ordered PbTe0.5S0.5 in R-3m; HSE06 with spin-orbit coupling where it matters, averaged at 300 K, over all directions; average effective mass of holes with the HSE06 hybrid functional: 0.08 m0
zinc telluride (ZnTe) in F-43m; HSE06 with spin-orbit coupling where it matters, averaged at 300 K, over all directions; average effective mass of holes with the HSE06 hybrid functional: 0.45 m0 [experimental value: hole mass 0.65 m_e (zincblende, 300 K)]